DFT results

a-InGaZnO$_{4}$ (low density, 5.53 g/cc), nearest metal to an H on metal at interstitial H (charge -1) by LAK ΔSCF on r²SCAN geometries (remark: not checked against measurements; a learned potential made the glass; most sites include a lasting rearrangement of the glass; most sites probably have a lower form) => 1σ scatter in ΔE$_{B}$(Ga 2p) over 7 sites where the atom is Ga 0.19 eV
wurtzite Al$_{0.67}$Sc$_{0.33}$N with Mg on 6.25% of the cation sites and compensating vacancies on 2.08% of the N sites, relaxed lattice parameters and positions (zero stress), one Al$_{29}$Sc$_{16}$Mg$_{3}$N$_{47}$ SQS, no configurational averaging by HSE06 on r²SCAN+rVV10 geometries (remark: this method missed its lab check) => computed bandgap (counting any defect levels) 2.49 eV
wurtzite GaN (P63mc), interstitial H, in the lowest form on its migration path by HSE06 (remark: a rival form or path lies close; not checked against measurements) => minimum principal component of the elastic dipole tensor, charge state +1, Fermi level at the valence band maximum (positive for expansion) 8.1 eV, intermediate principal value of the force dipole tensor (elastic dipole, positive for dilation of the crystal) in the +1 charge state, E$_{F}$ at the valence band top 8.1 eV, largest principal elastic dipole component, q = +1, Fermi level referenced to and set at the VBM (positive sign for lattice dilation) 9.9 eV
α-quartz SiO2(0001) with 9.7 geminal silanols per nm², etch step (*O)SiF3 + H2(g) → *OH + SiHF3(g) (H2 breaking the last Si-O back bond; once the site has reacted with 1 HF), 1.44 nm² cell by HSE06-D3(BJ)//r²SCAN+rVV10 (remark: r2SCAN+rVV10 missed its lab check on barriers) => activation barrier relative to the adsorbed reactants 2.11 eV, E$_{TS}$ (relative to separated reactants) 2.00 eV, energy barrier for the back reaction from the adsorbed product complex 1.47 eV
SiBr$_{4}$ over Ir(111) partly covered by a (2×2) O adlayer of one-quarter monolayer in fcc threefold hollows, 0.98 intact molecules per nm² by r²SCAN+rVV10 (remark: not checked against measurements; at best metastable, as a reacted form is lower in r2SCAN+rVV10) => ΔE$_{ads}$ (negative means binding) -1.78 eV
a-In-Ga-O (cation ratio In:Ga = 1:5), In atom (neighbours O at 2.09, 2.10, 2.18, 2.26 and 2.28 Å; nearest metal Ga at 2.92 Å; 2.17 Å from the defect) at an O vacancy (charge +1; the missing O was bonded to 1 In and 2 Ga; nearest metals Ga at 1.9 Å, In at 2.2 Å, Ga at 2.4 Å, Ga at 3.4 Å and Ga at 3.7 Å) by HSE06 on r²SCAN geometries (remark: a learned potential made the glass; this form is never the stable one in HSE06) => integrated s spin density within the atom's PAW sphere 0.029 electrons, p-electron spin moment of the atom within its PAW sphere 0.022 electrons, n$_{d}$↑ − n$_{d}$↓ in the atom's PAW sphere 0.007 electrons
a-In-Zn-O (cation ratio In:Zn = 1:3), O atom (neighbours Zn at 1.97 Å (which has 4 O), Zn at 2.00 Å (4 O), In at 2.08 Å (5 O), In at 2.37 Å (5 O); 2.54 Å from the defect) at an O vacancy holding two H (charge 0; as two H on metals; the missing O was bonded to 3 In and 1 Zn; nearest metals In at 2.1 Å, Zn at 2.1 Å, In at 2.2 Å, In at 2.6 Å and Zn at 2.9 Å) by HSE06 ΔSCF on r²SCAN geometries (remark: not checked against measurements; a learned potential made the glass) => ΔBE(O 1s) relative to the O mean in the defect-free film 0.04 eV
CH$_{3}$N(CH$_{2}$)NH$_{2}$(ads) → CH$_{3}$N(CH)NH$_{2}$(ads) + H(ads) on the W(110) surface by rev-vdW-DF2 (remark: this method missed its lab check) => E$_{a}$ from the adsorbed reactant 0.46 eV